DFT results

Crystal  Case  Functional  Remark  Result
perovskite BaTiO3  (001) film at -2% biaxial strain, space group P4mm  r2SCAN+rVV10  not checked against measurements  mean barium–ligand distance 2.818 Å; minimum Ba bond distance d_min 2.781 Å; effective CN of Ba atoms 11.8; greatest distance of any Ba atom from its ideal site 0.12 Å; mean titanium–ligand distance 1.943 Å; minimum Ti bond distance d_min 1.825 Å
BaCeO3 with the perovskite structure  stress-free Pnma structure  r2SCAN+rVV10  not checked against measurements  mean barium–ligand distance 2.862 Å; minimum Ba bond distance d_min 2.677 Å; effective CN of Ba atoms 7.7; greatest distance of any Ba atom from its ideal site 0.15 Å; mean cerium–ligand distance 2.249 Å; minimum Ce bond distance d_min 2.245 Å
BaZrO3 with the perovskite structure  (001) film at +2% biaxial strain, space group Fmmm  r2SCAN+rVV10  not checked against measurements  mean barium–ligand distance 2.986 Å; minimum Ba bond distance d_min 2.911 Å; effective CN of Ba atoms 11.8; greatest distance of any Ba atom from its ideal site 0.01 Å; mean zirconium–ligand distance 2.117 Å; minimum Zr bond distance d_min 2.078 Å
perovskite BaTiO3 with 6 Sn for Ti in 8 formula units  one quasi-random cell, stress-free, space group P4mm  r2SCAN+rVV10  not checked against measurements  mean barium–ligand distance 2.894 Å; minimum Ba bond distance d_min 2.856 Å; effective CN of Ba atoms 12.0; greatest distance of any Ba atom from its ideal site 0.04 Å; mean tin–ligand distance 2.058 Å; minimum Sn bond distance d_min 2.034 Å
IL-type (ilmenite) BaSnO3  space group R-3, zero stress  r2SCAN+rVV10  not checked against measurements; the ilmenite-type cell's phonons weren't tested  mean barium–ligand distance 2.659 Å; effective CN of Ba atoms 5.5; mean tin–ligand distance 2.094 Å; effective CN of Sn atoms 6
BaTiO3 (perovskite, 8 f.u.) with Y-for-Ti substitution (×2) and O vacancy (×1)  most stable configuration found, fully relaxed cell, P1 symmetry  r2SCAN+rVV10  not checked against measurements  mean barium–ligand distance 2.883 Å; minimum Ba bond distance d_min 2.730 Å; effective CN of Ba atoms 11.0; greatest distance of any Ba atom from its ideal site 0.21 Å; mean yttrium–ligand distance 2.234 Å; minimum Y bond distance d_min 2.196 Å
Ba2TiO4 in the Ruddlesden-Popper structure  stress-free, space group Cmcm  r2SCAN+rVV10  not checked against measurements; functionals give different space groups  mean barium–ligand distance 2.793 Å; minimum Ba bond distance d_min 2.739 Å; effective CN of Ba atoms 8.9; greatest distance of any Ba atom from its ideal site 0.04 Å; mean titanium–ligand distance 1.980 Å; minimum Ti bond distance d_min 1.927 Å
perovskite BaTiO3 with 1 Ti replaced by Hf in a supercell of 8 formula units  space group R3m, zero stress  r2SCAN+rVV10  not checked against measurements  mean barium–ligand distance 2.845 Å; minimum Ba bond distance d_min 2.765 Å; effective CN of Ba atoms 11.9; greatest distance of any Ba atom from its ideal site 0.12 Å; mean titanium–ligand distance 1.946 Å; minimum Ti bond distance d_min 1.861 Å